Calculated properties

Compound & Space group & Method & Remark & ΔE$_{mix}$ vs. R3m BeZn$_4$Te$_5$ and R3m BeHg$_4$Te$_5$ [meV per atom] \\
\hline
monoclinic BeZn$_2$Hg$_2$Te$_5$ & Pm & WC & doubtful: it includes the strain energy of another functional's geometry & 7.766 \\